| crystal | case | method | remark | mean ICOHP in the starting surface of the oxygen–tantalum back bonds that remain intact, surface O subsequently bonded to 1 added H [eV] | final-state average ICOHP of the unbroken back bonds to Ta of surface O atoms having 1 added H neighbours [eV] |
|---|---|---|---|---|---|
| amorphous Ta₂O₅ with OH (rearranged, 6.3 HF adsorbed per nm²) | 1.27 nm² surface cell | r²SCAN+rVV10 | a rebuilt layer, which a real surface needn't reach; from a provisional projection; one patch of a glass that a learned potential made | -6.81 | -4.21 |